First-principles data

r²SCAN run on Be4TeO7 (F-43m, cubic) finished: E_f = -2.41 eV/atom
GGA-PBEsol run on In3Ga2AlSb6 (Pmm2) finished: E_f = -0.08 eV/atom
rev-vdW-DF2 run on Ag4Zn2InGa (Cmmm, orthorhombic) (remark: doubtful: it includes the strain energy of another functional's geometry) finished: E_f = 0.02 eV/atom
r²SCAN run on BaLiSi (P63/mmc, hexagonal) finished: E_f = -0.22 eV/atom